Computed values

[GGA-PBEsol] HfSnO4 (100) [Cmmm, #65], 10.2 Å thick layer: surface energy = 1.14 J m⁻²
[HSE] Bi3Sb3SeTe8 [P1, #1] (remark: doubtful: differences from other cells or methods may come from unequal k-meshes, smearings or other settings): theoretical max. energy gap near EF = 0.372 eV, theoretical electronic gap between occupied and empty levels = 0.372 eV
[r²SCAN] FeAlF5 [Immm, #71]: largest atomic spin magnetic moment = 3.626 μ_B
[GGA-PBE] ScBN2 (001) [C2/m, #12], 9.8 Å thick layer: average nearest-neighbor distance = 1.659 Å, slab thickness between the outermost nuclei = 7.801 Å, shortest interatomic contact = 1.427 Å
[GGA-PBE] PtPdSi (10-10) [P-62m, #189], 5.6 Å thick layer: vacuum work function = 4.87 eV
[PET-OMAD-S (machine-learned potential)] ordered Hf0.75Ti0.25N [Pm-3m, #221]: ΔHf = -1.93 eV atom⁻¹
[RPBE] ordered CdS0.5Se0.5 (110) [P4/mmm, #123], 5.5 Å thick layer (remark: doubtful: it includes the strain energy of another functional's geometry): surface energy = 0.00 J m⁻²
[DFT-LDA] ordered Ge0.25Si0.75 (11-20) [R3m, #160], 9.7 Å thick hydrogen-passivated film: electron affinity (EA) = 3.78 eV
[r²SCAN] Y2Ge2Te5 [P-3m1, #164], aluminum-for-germanium substitution, site fraction 1/8 (remark: doubtful: it includes the strain energy of another functional's geometry): substitution energy E_sub = -0.16 eV
[MACE-MPA-0 (machine-learned potential)] Sr2Mg3InAg2 [I4mm, #107]: ΔHf = -0.14 eV atom⁻¹
[MACE-MPA-0+D3(BJ) (machine-learned potential)] ScIn3Al2N6 [P3m1, #156], neutral nitrogen monovacancy (site 6 of 6), 36-atom host supercell, chemical potentials taken from the elemental phases: defect formation energy = 0.70 eV
[GGA-PBE] Fe2SSe [P4/nmm], Sb substituting for Se, under +1.5% of biaxial strain in the (001) plane, 25% Sb: D(E) averaged from about 0.4 eV below to about 0.4 eV above EF = 0.747 states/eV per atom, near-EF spin polarization = -25.87 %, total magnetic moment per cell = 2.56 μ_B, largest atomic spin magnetic moment = 0.741 μ_B
[PBE+D3(BJ)] Cd3Zn3S2Te4 [P3m1, #156], neutral tellurium antisite on the sulfur site (next to 4 Cd), 36-atom host supercell, chemical potentials taken from the elemental phases (remark: doubtful: it includes the strain energy of another functional's geometry): defect formation energy = 0.63 eV
[GGA-PBE] NbSiC2 [P3m1, #156]: D(E) averaged from about 0.4 eV below to about 0.4 eV above EF = 0.369 states/eV per atom
[GGA-PBEsol] Fe2Ni (10-10) [P-3m1, #164], 7.0 Å thick layer: vacuum work function = 4.80 eV
[PBE+D3(BJ)] BiSb5Te9 [P1], neutral Te vacancy (site 4 of 9), 30-atom cell, from the pure elements: defect formation energy = 1.53 eV